| formula | space group | functional | result |
|---|---|---|---|
| BaV2Cl6 | #162 | r2SCAN+U+rVV10 shifted to the HSE06 gap | refractive index at 589 nm (across c) 1.78; refractive index at 589 nm (along c) 1.77 |
| YBe3As3 | #148 | r2SCAN shifted to the HSE06 gap | refractive index at 589 nm (across c) 4.09; refractive index at 589 nm (along c) 4.83 |
| Na2AgYF6 | #14 | r2SCAN shifted to the HSE06 gap | refractive index at 589 nm (along b) 1.46; refractive index at 589 nm (nearly perpendicular to the ab plane) 1.46; refractive index at 589 nm (at 3° from a) 1.47 |
| Cs3K2P4 | #12 | r2SCAN+rVV10 shifted to the HSE06 gap | refractive index at 589 nm (at 4° from b) 2.28; refractive index at 589 nm (at 46° from c) 2.34; refractive index at 589 nm (at 22° from a) 2.73 |
| K2CaCu6O2(AsO4)4 | C2 | r2SCAN shifted to the HSE06 gap | refractive index at 589 nm (at 46° from b) 1.84; refractive index at 589 nm (at 44° from b) 1.85; refractive index at 589 nm (at 18° from a) 1.90 |
| K4PaNp3O12 | #12 | r2SCAN shifted to the HSE06 gap | refractive index at 589 nm (along b) 2.01; refractive index at 589 nm (nearly perpendicular to the bc plane) 2.02; refractive index at 589 nm (at 3° from c) 2.12 |
| K2MnFeCl6 | I4/m | r2SCAN+U shifted to the HSE06 gap | refractive index at 589 nm (across c) 1.77; refractive index at 589 nm (along c) 1.79 |
| KAgCoCl6 | #5 | r2SCAN+U+rVV10 shifted to the HSE06 gap | refractive index at 589 nm (at 14° from c) 2.35; refractive index at 589 nm (at 14° from a) 3.06; refractive index at 589 nm (along b) 3.27 |